We ran r2SCAN meta-GGA on monoclinic CaN₃NbSn in Cc and found that its formation enthalpy is -0.76 eV per atom. When Cr(BF4)F2 in R3m is calculated with r²SCAN+U (remark: the magnetic order is undecided), the net magnetic moment μ is 0.12 μB/atom. When monoclinic HfN₅NiY₃ in C2/m is calculated with r2SCAN meta-GGA, the mass density is 7.49 g/cc, the E_hull (compound itself excluded from the hull) is 4 meV/atom and the cohesive energy is 6.35 eV per atom. We ran r2SCAN meta-GGA on Mg3MoN4 in P2/c and found that its net magnetic moment μ is 0.00 μB/atom. We ran r2SCAN meta-GGA on the (1 0 5) surface of tetragonal Cu₂Mn₃ in I4/mmm and found that its γ_surf is 1.76 J/m^2. We ran DFT-LDA on the (0001) surface of VSe2 in P-3m1 and found that its γ_surf is 0.13 J/m^2. We ran r²SCAN+rVV10 on triclinic BiCr₂Si in P-1 (remark: the magnetic order is undecided) and found that its net magnetic moment μ is 0.00 μB/atom. When trigonal Al₆CrFeHf₄ in P-3m1 (double counting: fixed, bands: pbesol, kelvin: 600) is calculated with PBEsol+DMFT at 600 K with a fixed double counting, paramagnetic, the DMFT-calculated electronic gap of the paramagnet is 0.0 eV, the correlation-induced mass enhancement calculated with DMFT is 2.03, the DMFT-calculated electronic heat capacity coefficient per f.u. is 37.4 mJ/(mol K²), the long-time μ_loc (DMFT) is 1.65 μB and the DMFT instantaneous local magnetic moment is 2.63 μB. We ran r2SCAN meta-GGA on orthorhombic As₃Ba₃NbO in Pnma and found that its net magnetic moment μ is 0.00 μB/atom. When monoclinic Ga₃O₆Ti in C2/m is calculated with r²SCAN+U, the volume per atom is 10.7 Å³ per atom. We ran r2SCAN meta-GGA on triclinic Cu₂HfNb in P-1 and found that its mass density is 10.65 g/cc, its E_hull (compound itself excluded from the hull) is 57 meV/atom, its cohesive energy is 5.22 eV per atom and its N(EF) is 0.87 per eV per atom. We ran r2SCAN meta-GGA on Pr2MnCoC2 in P42/mcm (remark: 4f moments left out) and found that its largest site-resolved magnetic moment is 2.93 μB, its saturation magnetization is 0.00 T and its magnitude of the spin polarization at the Fermi level is 0.00 %. We ran r2SCAN meta-GGA on orthorhombic trimagnesium diborate in Pnnm and found that its G is 86 GPa and its elastic modulus (E) is 213 GPa. When the (1 0 1) surface of orthorhombic Fe₄Mn₃Pd in Fmmm is calculated with r2SCAN meta-GGA, the γ_surf is 2.01 J/m^2. When tetragonal Al₂AuMnRh in I4mm is calculated with r2SCAN meta-GGA, the calculated E_gap is 0.00 eV. We ran r2SCAN meta-GGA on triclinic AgCoGe₂Sn in P1 and found that its mass density is 7.09 g/cc, its E_hull (compound itself excluded from the hull) is 91 meV/atom, its cohesive energy is 3.67 eV per atom and its N(EF) is 0.16 per eV per atom.